| Formula | Space group | Method | Onset of strong absorption (10 per μm) [eV] | Reflectance at 589 nm [%] | Refractive index at 589 nm | Extinction coefficient at 589 nm | Refractive index at 193 nm | Extinction coefficient at 193 nm |
|---|---|---|---|---|---|---|---|---|
| CuCNSe | #186 | SCAN+rVV10 | 3.396 | 17.81 | 2.460 | 0.005 | 1.764 | 0.728 |
| Ga4Al4P5As3 | #25 | PBEsol+D3(BJ) | 2.582 | 33.69 | 3.764 | 0.100 | 1.215 | 2.810 |